Calculated properties

HSE06 run on orthorhombic Al4CO4 in Cmc2_1, no. 36, point defect Br_C, 1 in 6 finished: substitution energy = 5.19 eV
PET-OMat-S (machine-learned potential) run on L12 SnPt3 in Pm-3m, no. 221, point defect Sb_Sn, 1 in 8 finished: substitution energy = 0.92 eV
AM05 run on chalcopyrite GaAgTe2, point defect Se_Ga, 1 in 8 (remark: doubtful: it includes the strain energy of another functional's geometry) finished: substitution energy = 2.36 eV
MACE-MPA-0+D3(BJ) (machine-learned potential) run on kesterite SnZnCu2S4, point defect Se_Zn, 1 in 4 finished: substitution energy = 2.83 eV
HSE06 run on monoclinic Pt8YLa3 in Cm, no. 8, point defect Hf_La (next to 4 La and 12 Pt), 1 in 9 (remark: doubtful: it includes the strain energy of another functional's geometry) finished: substitution energy = 1.54 eV
PET-OMAD-S (machine-learned potential) run on cubic Ir7Sc4Ge6 in Im-3m, no. 229, point defect Ga_Ge, 1 in 12 finished: substitution energy = 0.38 eV
HSE06 run on monoclinic Sn3TiS4Te4 in C2, no. 5, vanadium-on-Sn substitution (next to 2 S and 4 Te), 1 in 6 finished: substitution energy = -1.24 eV
vdW-DF2 run on α-Mg2C3, point defect Ga_Mg, 1 in 12 finished: substitution energy = 2.99 eV